orthorhombic BaSrZr2O6 (space group Pmm2) | PBE+U (remark: doubtful) | harmonic average of the effective mass of holes over crystal directions: 1.389 mₑ
trigonal ordered Cd0.5Zn0.5Te (space group P3m1), uniaxial [1-100] strain of -0.8% | GLLB-SC | harmonic average of the effective mass of holes over crystal directions: 0.243 mₑ
BiSb3Te6, 2D slab | PBEsol+D3(BJ) (remark: doubtful) | harmonic average of the effective mass of holes over crystal directions: 0.631 mₑ
BeHgZn2Te4 (space group I-42m) | PBE | harmonic average of the effective mass of holes over crystal directions: 0.177 mₑ
orthorhombic CaPbTi2O6 (space group Pmm2) | WC (remark: doubtful) | harmonic average of the effective mass of holes over crystal directions: 1.380 mₑ
tetragonal ordered Sn0.5Ge0.5O (space group P4mm) | rVV10 | harmonic average of the effective mass of holes over crystal directions: 1.285 mₑ
rhombohedral Pb4ZrO6 (space group R-3c) | PBE | harmonic average of the effective mass of holes over crystal directions: 0.852 mₑ
tetragonal Sr2TiSnO6 (space group P4/m) | PBEsol | harmonic average of the effective mass of holes over crystal directions: 1.078 mₑ
tetragonal Hf4ZrTiSi2O16 (space group P-4m2) | LDA | harmonic average of the effective mass of holes over crystal directions: 5.927 mₑ
PbSi4C5 (space group R3m), +1.2% biaxial strain in the (0001) plane | PBE+D3 | harmonic average of the effective mass of holes over crystal directions: 0.634 mₑ | energy difference ΔE with respect to the unstrained lattice: 4.974 meV per atom | mean biaxial stress (tension positive): 5.508 GPa
GeSi2O6 (space group C2), +2.4% uniaxial strain along [001] | PBEsol (remark: doubtful) | harmonic average of the effective mass of holes over crystal directions: 3.884 mₑ
cubic CdAg6Cl8 (space group Fm-3m) | GFN1-xTB (tight binding) (remark: doubtful) | harmonic average of the effective mass of holes over crystal directions: 0.968 mₑ
orthorhombic W2TeO9 (space group Cmmm) | PBEsol (remark: doubtful) | harmonic average of the effective mass of holes over crystal directions: 1.668 mₑ
KAs4O6I (space group P6/mmm), +0.5% biaxial strain in the (0001) plane | SCAN | harmonic average of the effective mass of holes over crystal directions: 1.113 mₑ
orthorhombic HfZr2TiO8 (space group C222), uniaxial [100] strain of -1% | PBEsol (remark: doubtful) | harmonic average of the effective mass of holes over crystal directions: 2.922 mₑ
orthorhombic ordered GaP0.75As0.25 (space group Amm2) | LDA | harmonic average of the effective mass of holes over crystal directions: 0.172 mₑ
cubic Mg4SnSiO8 (space group F-43m), +3% (001) biaxial strain | r2SCAN (remark: doubtful) | harmonic average of the effective mass of holes over crystal directions: 3.225 mₑ
In2GaAlO6 (space group P-6m2), -1.5% biaxial strain in the (11-20) plane | PBE (remark: doubtful) | harmonic average of the effective mass of holes over crystal directions: 1.814 mₑ
orthorhombic InBN2 (space group Amm2) | rev-vdW-DF2 (remark: doubtful) | harmonic average of the effective mass of holes over crystal directions: 0.277 mₑ
trigonal Ca3Zn2CdS3Se3 (space group P31m) | RPBE (remark: doubtful) | harmonic average of the effective mass of holes over crystal directions: 0.389 mₑ
orthorhombic Ga2AlAs3 (space group Imm2) | AM05 | harmonic average of the effective mass of holes over crystal directions: 0.132 mₑ
orthorhombic CdHgZnSe3 (space group Imm2) | LAK | harmonic average of the effective mass of holes over crystal directions: 0.213 mₑ
tetragonal SnZnO2 (space group P4mm) | PBE+D3(BJ) | harmonic average of the effective mass of holes over crystal directions: 1.192 mₑ | stiffness matrix element C11: 90.74 GPa | stiffness matrix element C12: 83.94 GPa | stiffness matrix element C13: 9.59 GPa | stiffness matrix element C33: 20.30 GPa
tetragonal perovskite PbTiO3, -3.6% (110) biaxial strain | r2SCAN | harmonic average of the effective mass of holes over crystal directions: 0.482 mₑ | energy difference ΔE with respect to the unstrained lattice: 22.33 meV per atom | mean biaxial stress (tension positive): -7.960 GPa